Calculated properties

Measurements on Y3Fe5O12 (Ia-3d) find an ordered moment of 3.75 μB (garnet, for Fe, octahedral (a) site, polarized neutron diffraction). Within revPBE+D3, YIG (yttrium iron garnet) is found to have a μ$_{spin}$(Fe) of 3.56 μB.
Within GGA-PBE, Cs2Hg3I8 (Cm) (remark: it relaxed far from the starting structure) is found to have a cell length a of 7.676 angstrom, a unit-cell edge length b of 22.780 angstrom, a length of lattice vector c of 8.316 angstrom and a lattice parameter β of 109.74 deg.